1. ordered Sr₀.₅Ca₀.₅TiO₃ [I-42m]: mBEEF ΔEf -3.4 eV per atom